Computed values

Ag1 Se2 Y1 in P3m1 by PET-OMAD-S (machine-learned potential) -> C44 9.09 GPa, Hill-averaged Poisson ratio 0.382, speed of sound (longitudinal, polycrystalline) 3.703 km/s, polycrystalline transverse sound velocity 1.618 km/s, Debye temperature from elastic constants 185.4 K
Ge1 Ru3 Si2 in P4/mmm by PET-MAD-S 1.6 (machine-learned potential) -> C44 102.0 GPa, Hill-averaged Poisson ratio 0.265, speed of sound (longitudinal, polycrystalline) 6.384 km/s, polycrystalline transverse sound velocity 3.609 km/s, Debye temperature from elastic constants 510.8 K
ZrTaAlC in P63mc by PET-OMat-S (machine-learned potential) -> C44 107.3 GPa, Hill-averaged Poisson ratio 0.224, speed of sound (longitudinal, polycrystalline) 5.875 km/s, polycrystalline transverse sound velocity 3.505 km/s, Debye temperature from elastic constants 459.7 K
Ag1 As2 In3 Te2 in P-4m2 by GGA-PBEsol -> C44 24.09 GPa, Hill-averaged Poisson ratio 0.335, speed of sound (longitudinal, polycrystalline) 3.569 km/s, polycrystalline transverse sound velocity 1.777 km/s, Debye temperature from elastic constants 189.9 K